{"formula": "pristine NiSi(010) in the Pnma setting with b as the smallest lattice parameter", "case": "surface Ni atom (bonded to 4 Si, and to Ti of the adsorbate; 0.1 Å below the adsorbate-free surface's top heavy atom) beside intact adsorbed Ti(OMe)4, at a coverage of 0.89/nm²", "xc": "r2SCAN+rVV10", "remark": "the thin slab distorts; the surface is metastable, as it has a lower form; partly dissociated, with a bond stretched by over 18%", "smallest bonded Ni–Si distance [Å]": 2.22, "Ni-Si bond length (max) [Å]": 2.34, "interatomic distance of the Ni-Ti bond (substrate to adsorbate) [Å]": 2.36}